DFT-r2SCAN gives Ga$_4$TiO$_8$ (#12) an optical dielectric constant of 4.10, a lattice contribution to the permittivity ε$_{latt}$ of 31.6, a n of 2.02, a birefringence δ of 0.154, a reflectivity below the band gap of 0.115 and an electronic polarisability of 17.6 Å³ per formula unit.